Simulation summary

CH2CC(O)CCHCHC/Ir(111) | rev-vdW-DF2 | closest C(ads)–Ir(surf) contact 1.98 Å | maximum C–C bond distance in the adsorbate 1.51 Å | C–O bond length in the adsorbate 1.22 Å
Wulff shape of tetragonal (P42/nmc) Hf0.5Zr0.5O2, indexed on the primitive cell, bare, built from the faces (001), (100), (101), (110), (112) | r2SCAN+rVV10 (remark: not checked against measurements) | area share of the (101) faces 76 % | area share of the (001) faces 8 % | area share of the (110) faces 6 % | area share of the (100) faces 9 % | area share of the (112) faces 0.0 %
Si(001)–SiO2 interface subjected to a biaxial compression of 1.5%, Si atom (bonded to 3 Si at 2.31 to 2.37 Å; 0.0 Å from the defect's centre; 0.7 Å into the Si from the interface) at a Si dangling bond (backed by three Si, a centre of the Pb family) (charge -1; 0.7 Å into the Si from the interface) in a stack | PBEsol ΔSCF on HSE06 geometries (remark: atoms' shifts narrowly missed their lab check; one small model of the interface; the frozen core made Si's shifts 12% too large in test molecules) | Si 2p core-level shift relative to the same atom in the defect-free structure -1.28 eV | initial-state contribution to the Si 2p core-level shift relative to the same atom without the defect -1.04 eV | Si 2p ΔBE, final-state part (with defect minus without, same atom) -0.24 eV
substitutional Sb on Si sites at the (110) twin boundary of MnP-type NiSi, Si-site substitution at the site of greatest compression, GB area per solute 0.68 nm² | r²SCAN (remark: not checked against measurements) | solute segregation energy, referenced to a substitutional site in bulk NiSi (negative values favour segregation) 0.16 eV
amorphous ternary oxide containing indium and zinc in a mole ratio of 1 to 3, O atom (neighbours Zn at 1.91 Å (which has 4 O), Zn at 1.91 Å (4 O), Zn at 1.94 Å (4 O), Zn at 2.05 Å (5 O)), quenched sample no. 4, free of defects, convolved with a 1 eV broadening function, energies calibrated on the observed peak of ZnO | r2SCAN with a full core hole (remark: not checked against measurements; a learned potential made the glass) | σ_peak (O K-edge absorption, 1st of 3 peaks) 1.01 Mb | O K-edge absorption cross section at the 2nd of 3 peaks 1.04 Mb | photoabsorption cross-section σ at the 3rd of 3 O K-edge peaks 0.47 Mb
bare Ru(0001), reaction Ru(tmm)(CO)3 → C7H5O3Ru* + H* (by C-H scission; Ru(tmm)(CO)3 = tricarbonyl(trimethylenemethane)ruthenium) at a full inhibitor layer of methanesulfonic acid (bound by MeSO3H → CH3SO3* + ½ H2; 5.7 per nm²), 1.57 nm² cell | optB88-vdW//r2SCAN+rVV10 (remark: not checked against measurements; a higher saddle may lie on the way; an inhibitor lifts off the surface, over an unknown barrier; includes a rearrangement of the surface; the inhibitors move aside, over an unknown barrier) | energy of the transition state with respect to the separated reactants 2.16 eV | activation barrier relative to the adsorbed state 2.69 eV | shift of the transition-state energy by the inhibitor, inhibited less uninhibited surface, each at its best site 4.89 eV
originally adsorbate-free Si(100) with buckled dimer rows in p(2×2) order, with 5.1 Br nm⁻² added by adsorption, reaction 1/2 Br2(g) → Br(surface), 1.18 nm² slab cell | rev-vdW-DF2//r2SCAN+rVV10 (remark: r2SCAN+rVV10 missed its lab check on metals) | average ΔE of reaction over the coverage range from zero to the present coverage -2.25 eV | mean differential reaction energy over the coverage step from 3.4 per nm² to this coverage -2.22 eV
elementary step CH3CH(CH3)NCHCO* + * → CH3CH(CH3)NCH* + CO* on Ni(111) | harmonic transition-state theory on RPBE//rev-vdW-DF2 | 200 °C forward rate constant, log10(k/s⁻¹) 9.8 | 300 °C forward rate constant, log10(k/s⁻¹) 10.5 | 400 °C forward rate constant, log10(k/s⁻¹) 10.9 | log10 of the reverse rate constant in s⁻¹ at 300 °C, per site at unit coverages 0.3
cobalt monosilicide (space group P213), C in an interstitial position, most favorable position, C surrounded by 2 Si and 3 Co atoms | r²SCAN (remark: rough, from a coarse k-mesh) | defect relaxation volume 10.8 Å³
gas-phase dissociation SbCl2(NMe2) → SbCl(NMe2) + Cl | r2SCAN-D4//ωB97X-D3(BJ) (remark: not checked against measurements) | D_0 3.52 eV
H2PO4⁻-mediated hydrolysis of the Si–O linkage in the SiO2 model compound Si(OH)2F-OSiH3 under aqueous conditions, 1 M etchant, 3 more waters treated explicitly, associative channel | ωB97M-V/SMD//B3LYP-D4 (remark: this method missed its lab check; the change with temperature is unreliable) | Gibbs free energy barrier at 80 °C (largest rise from the reactants or any preceding minimum) 58.4 kJ/mol | log10 of the pseudo-first-order Eyring rate constant per bond in s⁻¹ at 80 °C and 1 mol/L etchant 4.2 | Gibbs free energy barrier at 160 °C (largest rise from the reactants or any preceding minimum) 74.9 kJ/mol | log10 of the pseudo-first-order Eyring rate constant per bond in s⁻¹ at 160 °C and 1 mol/L etchant 3.9
beta-silicon nitride (space group P63/m), substitutional Rh on the Si site, total magnetization (μB): 0 for q = -3, 1 for q = -4 | HISS (remark: one charge is never the lowest (negative U); the spin is unsure; an unsure charge correction; such values missed their lab check) | full width at half maximum of the emission band at 0 K for hole capture at charge -4 0.55 eV
alpha-quartz silica (space group P3221), substitutional Hg on the Si site, most stable geometry for each charge state | DD-r2SCAN (remark: not checked against measurements) | defect relaxation volume in charge state -2 at E_F = E_VBM 24.1 Å³ | relaxation volume for q = -2, E_F at the CBM -17.3 Å³ | dE_f/dε_∥ ((001) biaxial strain, tension positive, charge state -2, E_F = E_VBM) -115 meV/% | strain derivative of the defect formation energy for uniaxial stress along [100] (tensile strain positive), charge state -2, E_F at the VBM, minimum over defect orientations -78 meV/% | maximum strain derivative of the defect formation energy over orientations, uniaxial tension along [100], charge state -2, Fermi level at the VBM 1 meV/%
wurtzite GaN with Sc on 8.33% of the cation sites, (0001) film at +1% biaxial strain, one quasi-random Ga44Sc4N48 cell, single domain | r²SCAN (remark: the same calculation in r2SCAN+rVV10 missed its lab check) | d33,f (clamped film, out-of-plane) 3.32 pm/V
Cu native-oxide surrogate, Cu2O(100) with 5.6 bridging OH per square nanometer, reaction [C4H9O3P]H* + HfCl4 → [C4H9O3P]HfCl3* + HCl at a full inhibitor layer of butylphosphonic acid (bound by BuPO3H2 + OH* → PC4H10O3* + H2O; 5.6 per nm²), in-plane cell area 1.43 nm² | rev-vdW-DF2//r2SCAN+rVV10 (remark: not checked against measurements; from a constrained structure, not a true saddle) | energy of the transition state with respect to the separated reactants 4.29 eV | activation barrier relative to the adsorbed state 4.56 eV
adsorbate-free Ge(001)-(2×1), reaction SiCl2(g) → SiCl2* (addition to dangling bonds; the Si atom bridges the two sites) at the two atoms of one dimer (bare Ge and bare Ge), in-plane supercell area 2.56 nm² | RPBE//r2SCAN+rVV10 (remark: not checked against measurements) | reaction energy ΔE, separated reactants → product -1.17 eV
aqueous conversion of [NbO(C6H4O2)(OH)2(H2O)]⁻ (distorted octahedral, singlet, ligand bound by 2 phenolic O) to [NbO(C6H4O2)(OH)2]⁻ (square pyramidal, singlet, ligand bound by 2 phenolic O), balanced by liquid water; ligand, in any protonation state: catecholate | LC-ωPBE-D3(BJ)/SMD//B3LYP-D4 with no outer waters (remark: not checked against measurements) | standard Gibbs free energy change at 25 °C -2.7 kJ/mol
Σ9 (114)[1-10] symmetric tilt grain boundary in bcc Mo | PBEsol + Landauer transport (remark: the same calculation in r2SCAN missed its lab check) | area-normalized resistance 0.841 fΩ m² | electron reflection coefficient R (mean) 51.6 % | ballistic Landauer conductance per unit area 0.6136 ×10¹⁵ S/m²
(Y, Mo) co-doped TiO2 in the α-PbO2 structure (2 Y and 1 Mo on Ti sites per 8 f.u.), minimum-energy configuration among those examined, symmetry P1, at zero applied stress | r2SCAN+rVV10 (remark: not checked against measurements; the α-PbO2-type cell is partly reconstructed; the α-PbO2-type cell's phonons weren't tested) | mean Ti–X distance (X = bonded atom) 1.932 Å | effective number of nearest neighbors around Ti 5.3 | mean Mo–X distance (X = bonded atom) 1.871 Å | effective number of nearest neighbors around Mo 5 | mean Y–X distance (X = bonded atom) 2.325 Å | effective number of nearest neighbors around Y 7.4
the aqueous cleavage of the Si-O bond of SiH3-OSiH3 (a cluster model of hydrogen silsesquioxane) by F⁻, 3 further explicit waters, etchant at 1 mol/L, associative path | ωB97M-V/C-PCM//B3LYP-D4 (remark: this method missed its lab check) | relative Gibbs energy of the pre-reactive complex (25 °C, separated reactants as zero) 43.9 kJ/mol | Gibbs free energy of the intermediate (adduct) relative to the separated reactants at 25 °C 16.7 kJ/mol | product-complex free energy at 25 °C, referenced to the free reactants 33.2 kJ/mol
gas-phase dissociation WO(NMe2) → WO + NMe2 | CCSD(T)//ωB97X-D3(BJ) (remark: not checked against measurements; a ground state's spin is unsure) | D_0 3.45 eV
clean W(100), one impact of a neutral 25 eV He atom, incident along the normal, on a line that passes 1.27 Å from W at the top and 1.01 Å from W 1.5 Å below the top, slab at 0 K, at the moment of the greatest force on the projectile | RPBE on r2SCAN geometries (remark: not checked against measurements; one trajectory, not a mean) | E_pot relative to the resting slab plus the isolated projectile 24.31 eV
hydroxylated m-ZrO2(-111), bridging OH coverage 4.5 nm⁻², reaction [C6H6N]* + Hf(NMe2)4 → NMe2* + [C6H6N]Hf(NMe2)3* (Hf(NMe2)4 = tetrakis(dimethylamido)hafnium) at a full inhibitor layer of aniline (bound by aniline + OH* → C6H6N* + H2O; 2.3 per nm²), surface cell area 1.33 nm², p = 10 Pa | transition-state theory on optB88-vdW//r2SCAN+rVV10 (remark: not checked against measurements; from a constrained structure, not a true saddle; the top may be a constrained point on the way into the layer; with estimated vibrations) | log10 k_fwd (k_fwd in s⁻¹, adsorbed reactant) at 250 °C 2.2
wurtzite GaN with B on 16.7% of the cation sites, (0001) film at -1% biaxial strain, one quasi-random Ga40B8N48 cell, single domain | r²SCAN (remark: not checked against measurements; functionals disagree widely) | piezoelectric tensor element e33 -0.05 C/m²
vapor-phase Ir(CO)4 splitting into neutral Ir(CO)3 and CO fragments | r2SCAN-D4//ωB97X-D3(BJ) (remark: not checked against measurements) | D_0 1.64 eV
V_O in amorphous In-Zn-O (In:Zn = 1:5 at. ratio), N = 150 atoms, sample 5 | HSE06 + transition-state theory with r2SCAN prefactors (remark: a learned potential made the glass; not checked against measurements; the highest saddle's energy is only estimated) | log₁₀(D / cm² s⁻¹) in charge state +2 at 100 °C -18.7 | log₁₀(D / cm² s⁻¹) in charge state +2 at 200 °C -14.8 | log₁₀(D / cm² s⁻¹) in charge state +2 at 300 °C -12.3 | log₁₀(D / cm² s⁻¹) in charge state +2 at 400 °C -10.6
gaseous BCl(OEt), name: chloro(ethoxo)boron | ωB97X-D3(BJ) | Hirshfeld charge on B 0.12 e | Hirshfeld charge on Cl -0.09 e | sum of Hirshfeld atomic charges over the ethoxo ligand -0.04 e | Hirshfeld atomic spin population of boron 0.73 | Hirshfeld atomic spin population of chlorine 0.14 | Hirshfeld spin population on the ethoxy ligand 0.13
anatase titanium dioxide, missing Ti atom adjacent to substitutional F on the O site, most stable geometry for each charge state | HSE (remark: not checked against measurements) | lowest principal value of the force dipole tensor at defect charge q = -3, Fermi level at the top of the valence band (positive when it dilates the crystal) -1.7 eV | elastic dipole P_mid (intermediate eigenvalue, positive for outward expansion of the crystal), charge -3, E_F = VBM 13.3 eV | largest elastic dipole eigenvalue at charge -3, Fermi energy at the valence-band maximum (positive if the lattice expands) 14.4 eV
interstitial Ni in amorphous SiO2, q = +1 e, Fermi level in mid-gap, arithmetic mean over the global-minimum sites of the cells | r²SCAN (remark: not checked against measurements; a learned potential made the glass) | solution energy relative to bulk Ni 2.43 eV | solution energy relative to a free nickel atom -2.16 eV
cubic diamond (carbon), substitutional Mg impurity, charge state -2, free-carrier scattering neglected, defect concentration 1 × 10²⁰ cm⁻³ | HSE06 (partly with r2SCAN force constants) + T-matrix and Boltzmann transport (remark: the same calculation in r2SCAN missed its lab check on dopants that give free carriers; from a small supercell, whose images affect the defect strongly) | κ_lat(200 K) 1450 W/mK | κ_lat(400 K) 569 W/mK | κ_lat(600 K) 462 W/mK
[In(C2O4)3]3- in aqueous media, distorted octahedral, singlet, ligand bound by 6 carboxyl O; ligand, in any protonation state: oxalate | ωB97M-V/SMD//B3LYP-D4 with no outer waters | highest occupied MO energy -9.822 eV | lowest unoccupied molecular orbital (LUMO) energy (state may be diffuse) 0.699 eV | continuum solvation free energy ΔG_solv -1371.1 kJ/mol | dipole moment (origin at the center of mass) 0.14 D
amorphous InGaZnO4 (cooled at 270 K/ps), O atom (bonded to 2 In and 2 Zn; to 1 In and 2 Zn without the defect; 1.82 Å from the defect) at an O vacancy holding two H (charge +2; as one H on metal and a hydroxyl; the missing O was bonded to 1 In, 1 Ga and 2 Zn; nearest metals Ga at 1.8 Å, Zn at 2.1 Å, In at 2.3 Å, Zn at 2.5 Å and Zn at 3.3 Å) | HSE06 on r2SCAN geometries (remark: such values missed their lab check; a learned potential made the glass; the sign means little, as η is near 1) | ¹⁷O QCC (C_Q) -2.35 MHz